formula	space group	theory	result	expt.
Zn3(HPO4)(SeO3)2·H2O	P-1, #2	DFT (r2SCAN)	calculated least direct gap 4.90 eV	-
BaPdCm2O5	P4/mbm, #127	hybrid DFT (HSE06)	calculated least direct gap 3.78 eV; calculated band gap with spin-orbit coupling 3.41 eV	-
KCu2TiCl8	P-1, #2	hybrid DFT (HSE06)	calculated least direct gap 0.93 eV	-
Ni2PdNpO8	Cmmm, #65	hybrid DFT (HSE06)	calculated least direct gap 0.86 eV	-
BaPb4S5	Immm, #71	hybrid DFT (HSE06)	calculated least direct gap 1.60 eV; calculated band gap with spin-orbit coupling 0.97 eV; calculated least direct gap with spin-orbit coupling 0.97 eV	-
ReSbOF10	Cmmm	hybrid DFT (HSE06)	calculated least direct gap 4.39 eV; calculated band gap with spin-orbit coupling 4.34 eV; calculated least direct gap with spin-orbit coupling 4.35 eV	-
La2YCuS5	Pnma, #62	hybrid DFT (HSE06)	calculated least direct gap 1.52 eV; calculated band gap with spin-orbit coupling 1.51 eV	-
SrAl2As2	P63/mmc	hybrid DFT (HSE06)	calculated least direct gap 1.36 eV; calculated band gap with spin-orbit coupling 0.67 eV	-
PuH2CP2O6	C2/m	r2SCAN+U	calculated least direct gap 1.91 eV; calculated band gap with spin-orbit coupling 1.93 eV	-
Ba3FeRhO6	R-3c, #167	r2SCAN+U	calculated least direct gap 1.80 eV	-
Ba3MoO6	P2_1/c, #14	hybrid DFT (HSE06)	calculated least direct gap 3.65 eV; calculated band gap with spin-orbit coupling 3.52 eV	-
RbAg2Hg2F7	Immm	hybrid DFT (HSE06)	calculated least direct gap 2.34 eV; calculated band gap with spin-orbit coupling 1.44 eV; calculated least direct gap with spin-orbit coupling 2.23 eV	-
NiInPaS3	Cmcm, #63	hybrid DFT (HSE06)	calculated least direct gap 1.32 eV; calculated band gap with spin-orbit coupling 1.09 eV; calculated least direct gap with spin-orbit coupling 1.24 eV	-
KSrF3	Pnma	DFT (r2SCAN)	calculated least direct gap 7.14 eV	-
Tl2CeBiSe4	P2/m, #10	hybrid DFT (HSE06)	calculated least direct gap 1.50 eV	-
YFeO3	R-3c, #167	hybrid DFT (HSE06)	calculated least direct gap 3.72 eV	YFeO3 (Pnma): band gap = 2.6 eV
CaGa2S4	P2_1/c, #14	DFT (r2SCAN)	calculated least direct gap 2.82 eV	CaGa2S4 (orthorhombic, Fddd): band gap = 4.2 eV
Rb2ZnCrS4	Fddd, #70	hybrid DFT (HSE06)	calculated least direct gap 2.37 eV	-
C20H16F2Ge	Cc, #9	r2SCAN+rVV10	calculated least direct gap 4.34 eV	-
SrZnSbI	R-3m, #166	hybrid DFT (HSE06)	calculated least direct gap 0.61 eV; calculated band gap with spin-orbit coupling 0.38 eV; calculated least direct gap with spin-orbit coupling 0.38 eV	-
BeSe	P4/nmm	hybrid DFT (HSE06)	calculated least direct gap 3.50 eV; calculated band gap with spin-orbit coupling 3.34 eV; calculated least direct gap with spin-orbit coupling 3.34 eV	BeSe (F-43m): band gap = 4.2 eV; BeSe (zincblende, F-43m): smallest direct gap = 5.5 eV (direct gap at zone centre)
Ra2ZnAs2	Ibam, #72	hybrid DFT (HSE06)	calculated least direct gap 1.41 eV; calculated band gap with spin-orbit coupling 1.24 eV; calculated least direct gap with spin-orbit coupling 1.24 eV	-
BaMnO2Br	Cmcm, #63	hybrid DFT (HSE06)	calculated least direct gap 4.78 eV	-
C12H8FeMoN2O4	P2_1/m, #11	hybrid DFT (HSE06)	calculated least direct gap 1.64 eV	-